Simulation summary

Calculations on an In atom (bonded to 5 O; 3.06 Å from the defect) at interstitial H (charge +1; as a hydroxyl; nearest metals Ga at 2.3 Å, Ga at 2.6 Å, In at 2.8 Å, In at 3.1 Å and In at 3.1 Å) in a-InGaZnO₄ (cooling rate 3 K/ps) with HSE06 on r2SCAN geometries (remark: such values missed their lab check, which had only other elements; a learned potential made the glass; the sign means little, as η is near 1) yield a ¹¹⁵In quadrupolar coupling constant C_Q of 207 MHz.
Calculations on CH₂C(O)O* dissociation to CH₂CO* + O* at the (111) surface of copper with RPBE//rev-vdW-DF2 (remark: the top lies below the separated reactants or products) yield an activation energy from the adsorbed reactant of 0.74 eV.